First-principles data

rev-vdW-DF2 predicts that NbMo<sub>3</sub>Se<sub>7</sub>Te (No. 156) has an atomic volume of 21.4 Å³/atom.